| Formula | Symmetry | Method | Average first-shell bond length around the P site [Å] |
|---|---|---|---|
| Al3BN2P2 | Cm | r2SCAN meta-GGA | 2.138 |